Calculated properties

monoclinic ZrO2 (space group P21/c), Nb on Zr's site next to Sc on Zr's site, charge -1, spin 1/2, about C1 symmetry, nucleus: Zr with 7 O at 2.06 to 2.27 Å, 3.32 Å from the atom with the most spin / HSE06 (remark: hardly checked against measurements for such a metal; the isotropic part is numerically unsure by about 3 MHz; the isotropic part lacks core polarization) / isotropic ⁹¹Zr hyperfine coupling a -4.33 MHz